{"compound": "Ca3Cu4MgN4", "space_group": "P-4m2, No. 115", "method": "r2SCAN", "bulk modulus B_0 [GPa]": 107}